- gaseous InH(OH2), name: aquahydridoindium: ωB97X-D3(BJ) r(In-H) (center to ligand) 1.880 angstrom, interatomic distance d(In-O) 2.654 angstrom, bond angle ∠(H–In–O) 70 °
- tetragonal ZrO2, Pd dopant on a Zr site (Pd_Zr): DD-RSH-CAM (remark: a further charge may be stable) highest stable charge state 6 e, lowest stable defect charge state -4 e
- NiF adsorbed on Si-terminated NiSi2(111): rev-vdW-DF2 net Bader charge of the adsorbate -0.54 e, Δφ on adsorption at 1.15 nm² per adsorbate 0.86 eV, highest adsorbate normal-mode frequency (harmonic approximation) 537 1/cm
- bare Mo(110), bis(acetylacetonato)dioxomolybdenum adsorbed on a full inhibitor layer of (dimethylamino)trimethylsilane (bound by SiMe3(NMe2) → SiC5H14N* + ½ H2; 2.0 per nm²), 1.54 nm² cell, gas at 10 Pa: transition-state theory on rev-vdW-DF2//r2SCAN+rVV10 (remark: not checked against measurements; the inhibitors move aside, over an unknown barrier; with estimated vibrations) log10 θeq of the intact molecule at 250 °C, neglecting reactions 0.0
- Si–N bond cleavage by HF together with H3O⁺ in the silicon nitride cluster model Si(NHSiH3)F2-NHSiH3 in aqueous solution, associative mechanism, 3 additional explicit waters, preformed etchant complex at 1 mol/L: B3LYP-D4/C-PCM (remark: this method missed its lab check; ωB97M-V's Si-N barriers are far below those from measured etch rates) ΔG at 25 °C from the lower to the upper of the two points defining the ωB97M-V barrier 51.5 kJ/mol
- amorphous InGaZnO4 with one O atom replaced by N, EF at the CB minimum, chemical potentials set to half the N2 and O2 energies, oxygen site previously 1.86 Å from Ga, 1.97 Å from Zn and 2.21 Å from In: HSE06 (relaxed in HSE06) (remark: a learned potential made the glass; not checked against measurements, and a related check on crystals missed; one site in one model) defect formation energy, q = +1 5.23 eV, defect formation energy, q = 0 4.76 eV, defect formation energy, q = -1 3.76 eV
- Ge(110)-H surface, reaction Si2H6(g) + H* → SiH3* + SiH4(g) (exchange with a surface group; the molecule's Si atom gives one of its own H atoms to the leaving group, and takes the surface's) at a surface Ge atom, lateral cell area of 1.36 nm²: ωB97M-V//r2SCAN+rVV10 (remark: not checked against measurements) energy barrier measured from the adsorbed state 1.93 eV, ΔE‡ measured from the infinitely separated reactants 1.64 eV, reverse barrier from the adsorbed products 2.25 eV, maximum uphill energy along the full pathway through desorption, from any state to any later one 1.93 eV
- gas-phase reaction Mo(MeCp)(CO)2(NO) → Mo(MeCp)(CO)2 + NO: a collision-limit estimate on ωB97M(2)//PBE0-D3(BJ) (remark: not checked against measurements; a ground state's spin is unsure) upper bound on log10(k∞/s⁻¹) at 200 °C -20.6, upper bound on log10(k∞/s⁻¹) at 300 °C -13.7, upper bound on log10(k∞/s⁻¹) at 400 °C -8.8
- clean Cu(111), ordered monolayer of the thiol C10H5F17S (R-SH → RS* + ½ H2, R = 1H,1H,2H,2H-perfluorodecyl), grafting density 2.6 molecules/nm², 1 per simulation cell: rev-vdW-DF2 (remark: this kind of calculation missed its lab check; without the metal adatoms that real thiolates bind; such changes were mostly too negative) work function difference (coated minus uncoated) -0.19 eV
- dehydrated surface of amorphous SiO2 bearing strained, exposed Si centers and 1.4 free OH groups per square nanometer, reaction MoCl5 → MoCl4* + Cl* at a full inhibitor layer of aniline (bound by aniline → C6H6N* + H*; 1.4 per nm²), less one molecule per cell,, 1.45 nm² slab cell, gas phase at 10 Pa: transition-state theory on optB88-vdW//r2SCAN+rVV10 (remark: not checked against measurements; one patch of a glass that a learned potential made; the slab has a lower form; with estimated vibrations) log10 of forward reaction events per site per second at 400 °C, disregarding the reverse reaction 4.1
- H-passivated 4H-SiC(000-1) surface with bilayer steps, reaction SiCl2(g) + H* → SiHCl2* (insertion in a surface bond) at a surface Si atom at a step's edge, lateral cell area of 2.62 nm²: transition-state theory on ωB97M-V//r2SCAN+rVV10 with a CCSD(T) cluster correction (remark: not checked against measurements) log10 r (r in s⁻¹ per free site), from the gas phase at 1 Torr and 1100 °C -0.1, log10 r (r in s⁻¹ per free site), from the gas phase at 1 Torr and 1350 °C 0.3, log10 r (r in s⁻¹ per free site), from the gas phase at 1 Torr and 1600 °C 0.6, log₁₀ of the first-order rate constant for reaction from the adsorbed state, in s⁻¹, at 1100 °C 8.7, log₁₀ of the first-order rate constant for reaction from the adsorbed state, in s⁻¹, at 1350 °C 9.3, log₁₀ of the first-order rate constant for reaction from the adsorbed state, in s⁻¹, at 1600 °C 9.7
- amorphous indium zinc oxide with an atomic In:Zn ratio of 1:3, O atom (bonded to 1 In and 3 Zn; 3.69 Å from the defect) at interstitial H (charge +1; as a hydroxyl; nearest metals Zn at 2.4 Å, Zn at 2.4 Å, Zn at 2.4 Å, In at 2.5 Å and In at 2.7 Å): HSE06 on r2SCAN geometries (remark: such values missed their lab check; a learned potential made the glass) electric quadrupole coupling constant C_Q of the O-17 nucleus 3.63 MHz